Simulation summary

1. Ta₃In (space group P4/mmm, #123): SG4 Debye temperature from elastic wave velocities 295.9 K
2. Li₂MgZrSe₄ (space group P2/m, #10): r²SCAN Debye temperature from elastic wave velocities 315.3 K
3. Ca₂VO₄ (space group Pbam, #55): PBEsol Debye temperature from elastic wave velocities 642.7 K
4. Pb4SnSeTe4 (space group R-3m): PBEsol Debye temperature from elastic wave velocities 196.6 K
5. Hf3NiGe2 (space group Pnma): PBEsol Debye temperature from elastic wave velocities 327.5 K
6. In₂Ga₂PSb₃ (space group Amm2, #38): MACE-MPA-0 (machine-learned potential) Debye temperature from elastic wave velocities 217.8 K
7. HfTa2Nb2C5 (space group C2/m): PBEsol Debye temperature from elastic wave velocities 644.0 K
8. Zr5Ru (space group C2/m): PBEsol Debye temperature from elastic wave velocities 304.1 K
9. AgSn₄ (space group Ccce, #68): r²SCAN Debye temperature from elastic wave velocities 139.8 K
10. Cs₂MgBr₄ (space group I4/mmm, #139): PBEsol Debye temperature from elastic wave velocities 136.8 K
11. LaPd₂ZnHg (space group F222, #22): MACE-MPA-0 (machine-learned potential) Debye temperature from elastic wave velocities 150.2 K
12. Ta₄Se₃S₃ (space group Pm, #6): r²SCAN Debye temperature from elastic wave velocities 289.8 K
13. InTiO2 (space group C2/m): PBEsol Debye temperature from elastic wave velocities 390.8 K
14. Cd3Zn3Te2S2Se2 (space group Cm): PBEsol Debye temperature from elastic wave velocities 219.0 K
15. KLi₂Sb (space group Pmmn, #59): AM05 Debye temperature from elastic wave velocities 224.3 K
16. SrIrNiZn (space group R3m, #160): PBEsol Debye temperature from elastic wave velocities 244.4 K